Calculated properties

With r2SCAN, we obtain for trigonal Ti3VC2Sb2 in P3m1, trigonal a Bader volume averaged over Ti sites of 9.6 Å^3, a Bader volume averaged over V sites of 9.6 Å^3, a Bader volume averaged over C sites of 13.6 Å^3 and a Bader volume averaged over Sb sites of 25.4 Å^3.

Calculations on tetragonal ZrPd2Bi in P4/mmm, tetragonal with r2SCAN yield a Bader volume averaged over Zr sites of 13.7 Å^3, a Bader volume averaged over Pd sites of 20.5 Å^3 and a Bader volume averaged over Bi sites of 24.6 Å^3.

Calculations on triclinic Li3Nb4VO12 in P1, triclinic with r²SCAN+U yield a Bader volume averaged over Li sites of 3.1 Å^3, a Bader volume averaged over Nb sites of 9.3 Å^3, a Bader volume averaged over V sites of 9.3 Å^3 and a Bader volume averaged over O sites of 13.2 Å^3.

With r²SCAN+rVV10, we obtain for monoclinic Sr2PdP in P21/m, monoclinic a Bader volume averaged over Sr sites of 21.0 Å^3, a Bader volume averaged over Pd sites of 31.8 Å^3 and a Bader volume averaged over P sites of 32.0 Å^3.

Calculations on monoclinic LiGaVO4 in C2/m, monoclinic with r²SCAN+U yield a Bader volume averaged over Li sites of 3.2 Å^3, a Bader volume averaged over Ga sites of 7.0 Å^3, a Bader volume averaged over V sites of 6.8 Å^3 and a Bader volume averaged over O sites of 13.5 Å^3.

Calculations on hexagonal Ca6MnN5 in P63/mcm, hexagonal with r2SCAN yield a Bader volume averaged over Ca sites of 13.7 Å^3, a Bader volume averaged over Mn sites of 19.1 Å^3 and a Bader volume averaged over N sites of 20.5 Å^3.

With r2SCAN, we obtain for monoclinic Fe2IrPt8 in C2/m, monoclinic a Bader volume averaged over Fe sites of 9.5 Å^3, a Bader volume averaged over Ir sites of 15.2 Å^3 and a Bader volume averaged over Pt sites of 16.0 Å^3.

Calculations on hexagonal La3CuSiS7 in P63, hexagonal with r2SCAN yield a Bader volume averaged over La sites of 20.8 Å^3, a Bader volume averaged over Cu sites of 13.2 Å^3, a Bader volume averaged over Si sites of 5.5 Å^3 and a Bader volume averaged over S sites of 27.3 Å^3.

Calculations on AcMg2TaN4 in Pmn21 with r2SCAN yield a Bader volume averaged over Mg sites of 5.5 Å^3, a Bader volume averaged over Ac sites of 23.8 Å^3, a Bader volume averaged over Ta sites of 12.3 Å^3 and a Bader volume averaged over N sites of 19.1 Å^3.

Calculations on monoclinic ZnAl2I8 in C2/m, monoclinic with r²SCAN+rVV10 yield a Bader volume averaged over Zn sites of 13.5 Å^3, a Bader volume averaged over Al sites of 6.8 Å^3 and a Bader volume averaged over I sites of 49.3 Å^3.

With r2SCAN, we obtain for monoclinic Ba8AuZn2 in C2/m, monoclinic a Bader volume averaged over Ba sites of 41.1 Å^3, a Bader volume averaged over Au sites of 54.5 Å^3 and a Bader volume averaged over Zn sites of 50.7 Å^3.

Calculations on orthorhombic Rb3AlSb2 in Ibam, orthorhombic with r²SCAN+rVV10 yield a Bader volume averaged over Rb sites of 33.4 Å^3, a Bader volume averaged over Al sites of 11.8 Å^3 and a Bader volume averaged over Sb sites of 61.9 Å^3.